compound & space group & method & formation enthalpy [eV/atom] \\
\hline
ordered BeZnSe₁.₅Te₀.₅ & R3m, no. 160 & r²SCAN & -0.7 \\